DFT results

When Ag2SiO3 [P212121] is calculated with r2SCAN, the mass density is 6.01 g/cc, the energy relative to the most stable decomposition products is 13 meV per atom and the cohesive energy is 4.73 eV/atom. When it is measured, the density is 6070 kg/m³ (orthorhombic).
When orthorhombic K2CuSb [Cmcm] is calculated with r²SCAN+rVV10, the mass density is 3.46 g/cc, the energy relative to the most stable decomposition products is 30 meV per atom and the cohesive energy is 2.58 eV/atom.
We ran r2SCAN on MgZr2Ag [P4mm] and found that its mass density is 6.15 g/cc, its energy relative to the most stable decomposition products is 8 meV per atom, its cohesive energy is 4.09 eV/atom and its density of states at the Fermi level is 0.54 per eV per atom.
When stibnite diantimony trisulfide [Pnma] is calculated with r²SCAN+rVV10, the mass density is 4.56 g/cc, the energy relative to the most stable decomposition products is -68 meV per atom and the cohesive energy is 3.28 eV/atom. In the lab, it shows a density of 4.6 g/cm³ (orthorhombic) and a cohesive energy of 3.12 eV per atom (heats of formation).